Q: What does r2SCAN give for orthorhombic GaSc3N4 (space group Cmmm, No. 65) (ε_biax = -0.5% in the (010) plane) (remark: without LO-TO splitting)?
A: The highest phonon wavenumber at q = 0 (without LO–TO splitting) is 686 cm-1.

Task: estimate the HSE06 result for orthorhombic Cd2MgTe3 (space group Cmc2_1, No. 36).
Answer: cell volume per atom 35 Å³ per atom

Task: estimate the PET-OMAD-S+D3(BJ) (machine-learned potential) result for tetragonal Ga5P4As (space group I-4m2, No. 119).
Answer: C44 58.81 GPa, Poisson's ratio (Voigt–Reuss–Hill average) 0.270, empirical-model Hv 6.688 GPa, polycrystalline longitudinal sound velocity 5.561 km/s, transverse sound velocity v_t of the polycrystalline aggregate 3.123 km/s and Debye temperature Θ_D from the average sound velocity 381.1 K

Q: What does r2SCAN+D3(BJ)-ATM give for monoclinic cadmium stannate (space group C2/m, No. 12)?
A: The formation energy per atom is -1.5 eV atom⁻¹.